Calculated properties

dissociation of adsorbed SiHCH3 into adsorbed SiCH3 and H on Ni/Si-terminated NiSi(010) (b < a < c setting) by r²SCAN+rVV10//rev-vdW-DF2 (remark: the same calculation in rev-vdW-DF2 missed its lab check; no saddle was found on the path) → E_max(proposed path) − E(adsorbed reactant) 0.16 eV